Calculated properties

Compound, Space group, Theory, Remark, Formation energy [eV per atom], experiment
Cu4NiCo, P4/mmm, TM, doubtful: it includes the strain energy of another functional's geometry, 0.06, -
Cu3AsSe4, P-43m, PET-OMat-S (machine-learned potential), -, -0.15, "Cu3AsSe4 (I-42m): formation enthalpy = -157.2 kJ/mol (298 K, EMF)"
BaMg4Pb2Si, P4/mmm, HSE06, -, -0.31, -
Ir3CuY4, Im-3m, LDA, -, -0.66, -
PtWNb6, I4/mmm, MACE-MPA-0 (machine-learned potential), -, -0.16, -
MoTaSi3C5, R3m, PBEsol, -, 0.12, -
Nb3Rh, Pm-3n, SCAN, doubtful: it includes the strain energy of another functional's geometry, -0.35, -
Hg2KBSe2S2, Pmn21, HSE06, -, -0.47, -
Zn3Ba, P4/mmm, HSE06, doubtful: it includes the strain energy of another functional's geometry, 0.06, -
Ag2BeSiS4, I-4, PET-OMAD-S (machine-learned potential), -, -0.58, -
Ca4GeTe5, I4/mmm, r2SCAN+rVV10, -, -1.51, -
ordered Ga0.2Al0.8As, Imm2, LDA, doubtful: it includes the strain energy of another functional's geometry, -0.43, -
Ba2TlCsBr6, R3, r²SCAN, -, -2.19, -
TiHf2Te6, P-3m1, rev-vdW-DF2, -, -0.82, -
AlGa2TlAs4, I-42m, BEEF-vdW, -, -0.23, -
AlCdPSe, R3m, r²SCAN, -, -0.70, -
Al2Na2PoTe3, Fmm2, PET-MAD-S 1.6 (machine-learned potential), -, -0.78, -
IrYPO, P4/nmm, LDA, doubtful: it includes the strain energy of another functional's geometry, -2.15, -
Nb2Ru, P-3m1, LDA, -, -0.19, -
CuYSe2, R-3m, optPBE-vdW, -, -1.18, -
SrAl2C2, P-3m1, RPA@r2SCAN, -, -0.29, -
PNbO4, Cmcm, HSE06, -, -2.12, -
A-lanthanum(III) oxide, -, SCAN+rVV10, doubtful: it includes the strain energy of another functional's geometry, -3.84, "formation enthalpy = -3.7181 eV/atom (A-type, 298 K)"
TiCrSn2O8, Immm, LDA, doubtful: it includes the strain energy of another functional's geometry, -2.26, -
CaLaSe2, R-3m, PBEsol, -, -2.00, -
PdSr2, Fm-3m, HSE06, doubtful: it includes the strain energy of another functional's geometry, -0.45, -
KBaTa2O6, Fm-3m, PBEsol, -, -2.90, -
Ag3PdTi4, P4/mmm, r²SCAN, -, -0.04, -
wulfenite (lead(II) molybdate), I41/a, LDA, -, -2.07, "formation enthalpy = -1051.9 kJ/mol (wulfenite, 298.15 K)"
K2H2Se, C2/c, LDA, -, -0.75, -
KCs2OBr, P4/mmm, HSE06, -, -1.33, -
Au2Ag2In, C2/m, rMS-RPBEl, -, -0.13, -